compound, symmetry, method, remark, energy relative to the F-43m order [meV/atom]
ordered Sn₀.₅Si₀.₅O₂, R3m, DFT (PBEsol), doubtful: two programs disagree under PBEsol, -21.47